Task: estimate the r²SCAN result for YbGaAl (space group P-3m1).
Answer: line resistivity at 8 nm linewidth and 300 K (square cross-section, r2SCAN) 37.5 μΩ·cm

Q: What does r²SCAN give for OsLaN₂ (space group #123)?
A: The line resistivity at 8 nm linewidth and 300 K (square cross-section, r2SCAN) is 12.5 μΩ·cm.

Task: estimate the r²SCAN result for YSe (space group #160).
Answer: line resistivity at 8 nm linewidth and 300 K (square cross-section, r2SCAN) 99.5 μΩ·cm

Task: estimate the r²SCAN result for CaPd3In2 (space group P6mm).
Answer: line resistivity at 8 nm linewidth and 300 K (square cross-section, r2SCAN) 10.1 μΩ·cm

Task: estimate the r²SCAN result for VCaB₄ (space group #191).
Answer: line resistivity at 8 nm linewidth and 300 K (square cross-section, r2SCAN) 27.8 μΩ·cm

Task: estimate the r²SCAN result for Ga₂CuTi (space group #123).
Answer: line resistivity at 8 nm linewidth and 300 K (square cross-section, r2SCAN) 21.4 μΩ·cm

Q: What does r²SCAN give for OsZr₆Sb₂ (space group #189)?
A: The line resistivity at 8 nm linewidth and 300 K (square cross-section, r2SCAN) is 78.6 μΩ·cm.

Q: What does r²SCAN give for Al₄Ra (space group #139)?
A: The line resistivity at 8 nm linewidth and 300 K (square cross-section, r2SCAN) is 46.3 μΩ·cm.

Q: What does r²SCAN give for La₂CF (space group #164)?
A: The line resistivity at 8 nm linewidth and 300 K (square cross-section, r2SCAN) is 155.0 μΩ·cm.

Q: What does r²SCAN give for Pd₂Mg₂LiSb₂ (space group #115)?
A: The line resistivity at 8 nm linewidth and 300 K (square cross-section, r2SCAN) is 39.6 μΩ·cm.

Task: estimate the r²SCAN result for PtPdLi₂ (space group #164).
Answer: line resistivity at 8 nm linewidth and 300 K (square cross-section, r2SCAN) 8.2 μΩ·cm

Task: estimate the r²SCAN result for MgIr4Al3 (space group Im-3m).
Answer: line resistivity at 8 nm linewidth and 300 K (square cross-section, r2SCAN) 15.4 μΩ·cm

Q: What does r²SCAN give for BiAu₂Mg₃ (space group #123)?
A: The line resistivity at 8 nm linewidth and 300 K (square cross-section, r2SCAN) is 17.2 μΩ·cm.

Q: What does r²SCAN give for MgNiAs (space group P4/nmm)?
A: The line resistivity at 8 nm linewidth and 300 K (square cross-section, r2SCAN) is 47.5 μΩ·cm.

Task: estimate the r²SCAN result for Cu₂Li₂H (space group #166).
Answer: line resistivity at 8 nm linewidth and 300 K (square cross-section, r2SCAN) 9.2 μΩ·cm

Q: What does r²SCAN give for MoHfB₂ (space group #38)?
A: The line resistivity at 8 nm linewidth and 300 K (square cross-section, r2SCAN) is 35.8 μΩ·cm.

Task: estimate the r²SCAN result for LaRuSiH (space group P4/nmm).
Answer: line resistivity at 8 nm linewidth and 300 K (square cross-section, r2SCAN) 80.8 μΩ·cm

Task: estimate the r²SCAN result for Ag₂BaGeSi (space group #107).
Answer: line resistivity at 8 nm linewidth and 300 K (square cross-section, r2SCAN) 24.9 μΩ·cm

Task: estimate the r²SCAN result for Hg₂Mg₃Ba (space group #191).
Answer: line resistivity at 8 nm linewidth and 300 K (square cross-section, r2SCAN) 23.5 μΩ·cm

Q: What does r²SCAN give for LiBaSn3 (space group I4mm)?
A: The line resistivity at 8 nm linewidth and 300 K (square cross-section, r2SCAN) is 39.8 μΩ·cm.

Task: estimate the r²SCAN result for half-Heusler PdMgSb.
Answer: line resistivity at 8 nm linewidth and 300 K (square cross-section, r2SCAN) 21.7 μΩ·cm

Q: What does r²SCAN give for Zn₂MgLa (space group #225)?
A: The line resistivity at 8 nm linewidth and 300 K (square cross-section, r2SCAN) is 34.2 μΩ·cm.

Q: What does r²SCAN give for Sn₂PbLi₃ (space group #123)?
A: The line resistivity at 8 nm linewidth and 300 K (square cross-section, r2SCAN) is 13.9 μΩ·cm.

Task: estimate the r²SCAN result for Co₃Ti₃B₂P (space group #189).
Answer: line resistivity at 8 nm linewidth and 300 K (square cross-section, r2SCAN) 11.9 μΩ·cm

Task: estimate the r²SCAN result for NbThGe (space group #129).
Answer: line resistivity at 8 nm linewidth and 300 K (square cross-section, r2SCAN) 29.4 μΩ·cm

Q: What does r²SCAN give for Sc₃As₂Te (space group #164)?
A: The line resistivity at 8 nm linewidth and 300 K (square cross-section, r2SCAN) is 37.2 μΩ·cm.

Task: estimate the r²SCAN result for Li2SnGe (space group I4/mmm).
Answer: line resistivity at 8 nm linewidth and 300 K (square cross-section, r2SCAN) 18.3 μΩ·cm

Q: What does r²SCAN give for Ga₂BeSr₂Si (space group #187)?
A: The line resistivity at 8 nm linewidth and 300 K (square cross-section, r2SCAN) is 52.1 μΩ·cm.

Q: What does r²SCAN give for Ir₂ThSi₂ (space group #139)?
A: The line resistivity at 8 nm linewidth and 300 K (square cross-section, r2SCAN) is 21.1 μΩ·cm.

Task: estimate the r²SCAN result for AlTc₂Mo (space group #225).
Answer: line resistivity at 8 nm linewidth and 300 K (square cross-section, r2SCAN) 27.4 μΩ·cm

Task: estimate the r²SCAN result for BiSc₂As (space group #194).
Answer: line resistivity at 8 nm linewidth and 300 K (square cross-section, r2SCAN) 56.6 μΩ·cm

Task: estimate the r²SCAN result for BaIn4 (space group I4/mmm).
Answer: line resistivity at 8 nm linewidth and 300 K (square cross-section, r2SCAN) 54.7 μΩ·cm